Calculated properties

With LAK on r²SCAN geometries, we obtain for an O atom (neighbours In at 2.05 Å (which has 5 O), In at 2.05 Å (4 O), In at 2.19 Å (6 O); 3.08 Å from the defect) at an O vacancy with one H 2.4 Å away (charge 0; as H on metal; the missing O was bonded to 2 In and 1 Zn; the metals nearest to the vacant site are In at 1.9 Å, In at 2.3 Å, Zn at 2.4 Å, In at 3.2 Å and Zn at 3.3 Å) in amorphous InGaZnO4 of low density (5.53 g/cm³) (remark: a learned potential made the glass; this form is never the stable one in HSE06) a site-projected s spin magnetisation (PAW sphere) of 0.004 electrons and a p contribution to the atom's net spin in its projector augmented-wave (PAW) sphere of 0.084 electrons.
With rev-vdW-DF2, we obtain for the cleavage of adsorbed CH₃CH₂I to adsorbed C₂H₅ plus adsorbed I on Mo(110) precovered to 1.1 PhMe per nm² (1.75 nm² of surface per periodic cell) (remark: this method missed its lab check on clean surfaces' barriers; the clean surface's cell may differ in width; further bonds break past the saddle) a change in transition-state energy from the clean surface, with both energies relative to the gas of -0.03 eV.
With r²SCAN+rVV10, we obtain for the reaction Si-Si + NH3 → Si-NH2 + H-Si of one molecule with one Si-Si bond in amorphous Si₄₀O₇₀ (SiOₓ, x = 1.75) (products, typical 2.32 Å Si–Si bond, attacked Si bonded to 3 O and 1 Si, the Si that leaves bonded to 2 O and 2 Si at 106°, 106° and 117° to the bond) (remark: the glass is a bond-switching model; other bonds change too) a net Bader charge of the silicon atom under attack of 3.23 e, a Bader charge on the leaving Si atom of 2.66 e, a Bader effective charge of the N atom originating from the molecule of -1.71 e and an AIM charge on the hydrogen atom being transferred of -0.68 e.
Calculations on Si substituting for Hf paired with Y substituting for Hf (SiHf–YHf) in ferroelectric orthorhombic hafnium(IV) oxide (charge -1, C1 symmetry, local vibrational mode: the 3rd highest of 3, mainly a stretch of O-Si) with HSE06 at r²SCAN's lattice (remark: its lab check passed, but had no case like this; may lie within the host's longitudinal optical band) yield a harmonic frequency ω of 818 1/cm.
Calculations on the reaction Al(iPr-amd)Cl* → AlCl* + iPr-amd* on Al-terminated NiAl(100) (iPr-amd: N,N'-diisopropylacetamidinate) with rev-vdW-DF2 (remark: this method missed its lab check; DFT didn't follow the whole path) yield an activation energy from the adsorbed reactant of 1.01 eV.
Calculations on SiH3SiHSiH3 adsorbed on Si-terminated CoSi2(111) precovered with 9.0 Cl per nm² (1.12 nm² cell) with RPBE//rev-vdW-DF2 (remark: the same calculation in rev-vdW-DF2 missed its lab check on clean surfaces; the layer rearranges into a higher form than its reference, and a lower one may exist; a bond is so stretched that an adsorbate may be little more than its pieces; an adsorbed state may be short-lived; may include a further rebuilding of the surface; the clean surface was searched harder than the layer) yield a change in E_ads with respect to the pristine surface (positive = less strongly bound) of 3.61 eV.
With HISS, we obtain for an N vacancy with added F near the interface of Si2N2O on Si(001) (0.2 Å into the Si from interface 1) (remark: one site in one model; the defect moves or rebonds away from this site; not checked against measurements) an Eb(F) at constant q = +1 (vs. free F atom, Eb > 0 means bound) of 4.67 eV, a dissociation energy to release a free F atom with the Fermi level at the VBM of Si (positive if bound) of 4.90 eV and a fluorine binding energy referenced to the free atom for a Fermi level in the middle of the silicon band gap (positive when bound) of 5.18 eV.
Calculations on N on O's site next to P on Si's site in ZrSiO4 (I41/amd) (charge -1, spin 1/2, about C1 symmetry, nucleus: Si with 4 O at 1.61 to 1.63 Å, 3.68 Å from the atom with the most spin) with PBEsol on HSE06 geometries (remark: this charge is never the stable one; the isotropic part lacks core polarization) yield a ²⁹Si isotropic hyperfine coupling constant of -0.30 MHz and a ²⁹Si dipolar hyperfine coupling T (A∥ = a_iso + 2T) of -0.56 MHz.
Calculations on N substituting for O paired with an interstitial H atom (N(O)–Hᵢ) in alpha-tin(II) oxide (in the q = 0 charge state) with r²SCAN yield a Sn Bader charge (one atom, 2.2 Å from the defect center) of 1.26 e, a Sn Bader charge (one atom, 2.4 Å from the defect center) of 1.27 e, a q_Bader(Sn) averaged over 2 atoms 2.5 Å from the defect center of 1.26 e, a q_Bader(O) averaged over 2 atoms 2.8 Å from the defect center of -1.32 e, a q_Bader(O) averaged over 2 atoms 2.9 Å from the defect center of -1.32 e and a q_Bader(Sn) averaged over 2 atoms 3.7 Å from the defect center of 1.32 e.
Calculations on the oxidative attack of H₂SO₅ on the Si–Si bond of SiH₂F–SiH₃ (a cluster representing silicon) in water (3 extra explicit H2O, preassociated etchant at 1 mol/L, multistep oxidation) with LC-ωPBE-D3(BJ)/SMD//B3LYP-D4 (remark: this method missed its lab check; the change with temperature is unreliable) yield a per-bond log10 TST rate (rate in s⁻¹) for 1 M preassociated etchant at T = 80 °C of -3.8 and a per-bond log10 TST rate (rate in s⁻¹) for 1 M preassociated etchant at T = 130 °C of -2.8.
With binary-encounter-Bethe (BEB) theory on G0W0 levels//ωB97X-D3(BJ), we obtain for gaseous Co(O2CH)2 (name: bis(formato)cobalt) (remark: not checked against measurements) a Maxwellian EII rate coefficient at kT_e = 2 eV of 1.3e-16 m³/s, a Maxwellian EII rate coefficient at kT_e = 3 eV of 1.4e-15 m³/s, a Maxwellian EII rate coefficient at kT_e = 5 eV of 1.1e-14 m³/s and a Maxwellian EII rate coefficient at kT_e = 10 eV of 6.9e-14 m³/s.
With HSE, we obtain for near-interface Ga vacancy in a pseudomorphic Al₀.₅Ga₀.₅N/GaN(0001) heterostructure (6.2 Å into GaN from interface 1, Ga-face GaN (0001) / Al₀.₅Ga₀.₅N, 4-fold N coordination) (remark: one site in one model; this method missed its lab check) a Fermi level position above the GaN VBM where the stable charge state changes between 0 and -1 of 1.38 eV, an energy from the 0/-1 defect transition level up to the GaN CBM of 1.83 eV, a Fermi level position above the Al₀.₅Ga₀.₅N VBM where the stable charge state changes between 0 and -1 of 1.86 eV, an energy from the 0/-1 defect transition level up to the Al₀.₅Ga₀.₅N CBM of 2.29 eV, a Fermi level position above the GaN VBM where the stable charge state changes between -1 and -2 of 1.82 eV and an energy from the -1/-2 defect transition level up to the GaN CBM of 1.39 eV.
Calculations on the band of the O-H stretch of weakly hydrogen-bonded OH bonded to Si (one mode per cell) at the reacting site after the step O-HfCl3* + Me2NNH2 → O-HfCl2(NHNMe2)* + HCl (earlier: HfCl4 binds at O-H and loses Cl as HCl) on low-cristobalite SiO₂(101) (single-silanol coverage: 4.9 nm⁻²) (cell covering 1.6 square nanometres) with GGA-PBEsol (remark: the product may have lower forms) yield a ⟨d⟩ of the stretching bonds of 0.975 Å.
Calculations on S substituting for O (SO) in β-gallium sesquioxide (C2/m) (q = +3, S = 1/2, 3-fold coordinated O site with a mean Ga–O distance of 1.91 Å, approximate C1 symmetry) with r²SCAN on HSE06 geometries (remark: this charge is never the stable one) yield a total spin population on the Ga atoms of 0.01 electrons, a total spin population on the O atoms of 0.44 electrons and a total spin population on the S atoms of 0.55 electrons.
With r²SCAN ΔSCF on HSE06 geometries, we obtain for an In atom (bonded to 5 O at 2.05 to 2.21 Å; 5.7 Å from the defect's centre; 3.4 Å into the amorphous InGaZnO4 from the interface) at an O vacancy with added H (charge +3; 0.6 Å into the amorphous InGaZnO4 from the interface) in a stack of amorphous SiO2 on amorphous InGaZnO4 (model 2) (remark: atoms' shifts narrowly missed their lab check; one small model of the interface; includes a wider rearrangement of the stack; atoms move off their sites; the passivant doesn't stay bonded at the defect) an EB − ⟨EB⟩ for In 3d (average taken inside the amorphous InGaZnO₄ without the defect) of 0.75 eV.
Calculations on Int2 of Si-Si bond breaking in SiH(SiH₃)₂-SiH₃ by HF₂⁻ in aqueous solution (cluster model of silicon) (1 further explicit water, etchant at 1 mol/L, associative path; at this point: with the bond broken and a new group on the center) with ωB97M-V/SMD//B3LYP-D4 yield a Wiberg bond index (WBI) for the Si-Si bond to the departing group of 0.05, a q_IAO(central Si) of 0.67 e, an IAO partial charge of the leaving silicon atom of 0.00 e and a bond order (Wiberg) of the new Si–F linkage of 0.54.
Calculations on Li substituting for Al paired with Mg substituting for Al (LiAl–MgAl) in 2H-aluminium nitride (charge 0, spin 3/2, about Cs symmetry, nucleus: Mg with 4 N at 2.00 to 2.08 Å, part of the defect, 2.08 Å from the atom with the most spin) with PBEsol on HSE06 geometries (remark: the isotropic part lacks core polarization) yield an isotropic HFCC of magnesium-25 of 1.22 MHz and an axial component b of the ²⁵Mg hyperfine tensor (A∥ = A_iso + 2b) of -0.38 MHz.
With HSE06+D3(BJ), we obtain for (V_S + H) near the interface of monolayer WS₂ with an overlying amorphous HfO₂ film (1.5 Å from interface 1, on the WS₂ monolayer side) (remark: one site in one model; the passivant doesn't stay bonded at the defect; its depth differs with its charge; not checked against measurements) a reaction energy for passivation exchanging atoms with gas-phase H₂, Fermi level at mid-gap of monolayer WS₂, exothermic negative of -1.22 eV.
Calculations on a Si atom (in C2H6ClSi; bonded to 2 C and Cl, and to Ti of the surface) of reacted SiMe2Cl2 (split into C2H6ClSi (on Ti) and Cl (on Ti)) on clean TiN(100) (θ = 0.86 nm⁻²) with r²SCAN+rVV10 (remark: other products may be lower) yield a bonded Si–C distance of 1.88 Å, a bonded Si–Cl distance of 2.26 Å, an interatomic distance of the Si-Ti bond (adsorbate to substrate) of 2.62 Å and a height z (z = 0 at the top heavy atom of the adsorbate-free surface) of 2.5 Å.
With r²SCAN+rVV10//rev-vdW-DF2, we obtain for the reaction CH3CH(CH3)OH* → CH3CH(CH2)OH* + H* on Rh(111) precovered with 2.5 Me-amd per nm² (1.57 nm² cell, Me-amd: N,N'-dimethylacetamidinate) (remark: the same calculation in rev-vdW-DF2 missed its lab check on clean surfaces' barriers; the slab's lower magnetic state isn't used; it binds differently on the clean surface; the clean surface's cell may differ in width) a change in transition-state energy from the clean surface, with both energies relative to the gas of 0.18 eV.
With HSE06 on r²SCAN geometries, we obtain for an O atom (bonded to 1 In and 2 Ga; 3.84 Å from the defect) at an O vacancy (charge +2; the missing O was bonded to 1 In and 2 Ga; nearest metals Ga at 2.2 Å, In at 2.2 Å, Ga at 2.8 Å, Zn at 3.0 Å and In at 3.1 Å) in amorphous In-Ga-Zn oxide (In:Ga:Zn = 2:3:1) (remark: such values missed their lab check; a learned potential made the glass) a C_Q(¹⁷O) of 5.39 MHz.
Calculations on an O atom (bonded to 2 In, 1 Ga and 1 Zn; to 1 In, 1 Ga and 1 Zn without the defect; 2.83 Å from the defect) at an O vacancy holding one H (charge -1; as H on metal; the missing O was bonded to 2 In and 2 Zn; nearest metals Zn at 1.7 Å, In at 2.2 Å, Zn at 2.3 Å, In at 2.6 Å and Zn at 3.7 Å) in a-In–Ga–Zn–O with cation ratio In:Ga:Zn = 3:1:1 with r²SCAN (remark: not checked against measurements; a learned potential made the glass; it may ionize in a larger cell; metals trap two of the electrons, and in HSE06 such forms are almost never as stable as charge +1; without the cell's charged background, about 0.2 eV higher per unit of positive charge; with the core hole its sign may differ) yield an initial-state O 1s binding energy relative to the average for oxygen in the defect-free film of 0.60 eV and an initial-state ΔBE(O 1s) vs. the same atom without the defect of 0.60 eV.
With PBEsol ΔSCF on r²SCAN+rVV10 geometries, we obtain for a C atom (in C2H6GaO; bonded to 2 H, C and Ga) of the adsorbed product of the step O-GaEt2* + H2O → O-GaEt(OH)* + C2H6 (earlier: GaEt3 binds at O-H and loses Et as C2H6) on hydroxylated bixbyite In2O3(111), with 3.4 bridging OH per nm² (coverage 0.56 per nm²) (remark: not checked against measurements; the product may have lower forms) a C 1s core-level shift vs. C bonded to 2 H, C and Ga in gas-phase GaEt3 of -1.07 eV.
With DFT-LDA, we obtain for a bilayer of GaSe-type Ga2SeTe (Se-Ga-Ga-Te from the bottom) on ZrSe2 in AbC BccB stacking (stacking written from the bottom layer up, anion sites capitalized, lattice mismatch fully accommodated by strain) (remark: not checked against measurements; rough, as the gap is nearly or fully closed) an energy relative to AbC AbbA stacking of 33.40 meV per unit cell, a vdW gap d_vdW (atomic plane to atomic plane) of 3.062 Å, an out-of-plane potential difference (top minus bottom, in vacuum) of 495.6 mV, an interlayer shear mode of rigid layers of 10.6 1/cm and a rigid-layer compressional mode frequency of 28.4 1/cm.